According to r2SCAN+rVV10, triclinic Sm3Sc(HO2)(SeO4)4(OH)3·4H2O (P1, #1) (remark: 4f moments left out) has a magnetic moment per atom of 0.00 μ_B/atom. At the RPBE level, the (10-10) surface of Fe6SnGe (P-6m2) shows a DFT (RPBE) adsorption energy for C* of 1.76 eV, a DFT (RPBE) adsorption energy for O* of -0.09 eV and a RPBE adsorption energy difference E_ads(C) − E_ads(O) of 1.85 eV. At the r2SCAN level, orthorhombic Au3BaRb (Cmcm, #63) shows a formation energy of -0.60 eV per atom. At the r2SCAN level, La2Ac3Ni2Pd2In (P2/m) shows a theoretical band gap of 0.00 eV. According to PBEsol, MgPd3Te6 (P-31m) has a formation energy of -0.38 eV per atom. According to r2SCAN, tetragonal Co2BaB2 (I4/mmm, #139) has a formation energy of -0.22 eV per atom. According to HSE06, triclinic Zn9InC10N20 (P1, #1) has a theoretical band gap of 2.78 eV. At the r2SCAN level, monoclinic NdAsO4 (P2_1/c, #14) (remark: 4f levels left out) shows a theoretical smallest valence-to-conduction band separation at the same k-point of 5.10 eV. At the the study of a defect (r2SCAN+rVV10, along one configuration coordinate) level, a P substitutional on S in orthorhombic CdMgS2 (Pna2_1, #33) shows an acceptor emission bandwidth at RT of 0.38 eV and a Huang–Rhys parameter S of the defect center of 14.8. According to r2SCAN, the (0 0 1) facet of tetragonal Al4CuNiNa2Si2 (I4/mmm, #139) (nonmagnetic calculation) has a work function of 2.26 eV. According to PBEsol, triclinic Mo2K2O7 (P-1, #2) has a theoretical band gap of 3.40 eV. At the r2SCAN level, monoclinic PdNiSi2 (P2_1/m, #11) shows a magnetic moment per atom of 0.00 μ_B/atom. At the r2SCAN level, rhombohedral Be2GeO4 (R-3, #148) shows an average volume per atom of 9.4 Å³/atom. According to evGW0 from r2SCAN, trigonal CdSrLi2As2 (P3m1, #156) has an evGW0 direct band gap of 1.23 eV. According to r2SCAN, Al2Zr2S2F7 (I4/mmm) has a density ρ of 3.99 g/cm³, an energy above the convex hull of competing phases of 48 meV atom⁻¹, an atomisation energy per atom of 5.62 eV per atom and a density of states at the Fermi energy of 0.20 per eV per atom. At the r2SCAN+U level, monoclinic W3PbLi2O12 (C2/c, #15) shows an E_f(V_O) at the surface of 1.88 eV.